First-principles data

When a primary knock-on tungsten atom in WSe$_2$ (tungsten(IV) selenide) (2H polytype, 6-fold Se-coordinated, 150-atom supercell at 0 K, r2SCAN+rVV10 lattice constants, recoil along [-1 0.5 0.5 0.29], 24° from the nearest bond direction, impact parameter 1.0 Å to the Se atom 2.3 Å ahead, single trajectory at a 35.7 eV recoil) is calculated with r2SCAN molecular dynamics, the ΔE$_{pot}$ at 95.71 fs (relative to the pristine crystal) is 23.51 eV, the ΔE$_{pot}$ at 144.13 fs (relative to the pristine crystal) is 25.36 eV, the ΔE$_{pot}$ at 210.34 fs (relative to the pristine crystal) is 26.62 eV, the ΔE$_{pot}$ at 314.38 fs (relative to the pristine crystal) is 26.01 eV, the ΔE$_{pot}$ at 471.88 fs (relative to the pristine crystal) is 24.47 eV and the ΔE$_{pot}$ at 704.38 fs (relative to the pristine crystal) is 21.75 eV. We ran r2SCAN+rVV10 on a shorted capacitor of wurtzite Al0.67Sc0.33N (0001) between Ti-ended TiN(111) electrodes (8 cation planes thick, ordered alloy with zigzag chains of the rarer cation, rock-salt TiN strained to fit the film, abrupt single-domain model, polarized from bottom to top, with one N vacancy in the layer of cation plane 2 from the bottom, one per 55 Å², neutral cell, planes counted from the interface that the polarization points away from) (remark: not checked against measurements; the electrode is strained by up to 5.6%) and found that its cation–anion polar displacement along the film normal in cation plane 1 is 0.56 Å, its cation–anion polar displacement along the film normal in cation plane 2 is 0.53 Å, its cation–anion polar displacement along the film normal in cation plane 3 is 0.55 Å, its cation–anion polar displacement along the film normal in cation plane 4 is 0.56 Å, its cation–anion polar displacement along the film normal in cation plane 5 is 0.55 Å and its cation–anion polar displacement along the film normal in cation plane 6 is 0.55 Å.